Within r2SCAN on r2SCAN+rVV10 geometries, a free-standing (001) film of 6 cation layers cut from monoclinic (P21/c) HfO2 (2×1 cell, bare, doped with 1 Ce for Hf per 53 Å² cell, dopants in the outermost cation layer) (remark: not checked against measurements) is found to have a solution energy per Ce, taking up fluorite CeO$_{2}$ and giving off monoclinic HfO$_{2}$ of -0.486 eV per Ce and a Δ(E$_{vac}$,near − E$_{vac}$,far) on doping (faces near to and far from the dopants) of -0.72 eV. a t-ZrO$_{2}$ (101) slab in vacuum (P42/nmc, 6 cation layers) (orientation indexed to a 3.6 × 3.6 × 5.2 Å cell, clean slab, 1 substitutional Ce at Zr sites in each 45 Å² lateral cell, dopants one cation layer below the surface) was studied in one-shot HSE06 on r2SCAN+rVV10 orbitals and geometries (remark: not checked against measurements), where its solution energy per Ce, taking up fluorite CeO$_{2}$ and giving off monoclinic ZrO$_{2}$ equals 0.226 eV per Ce.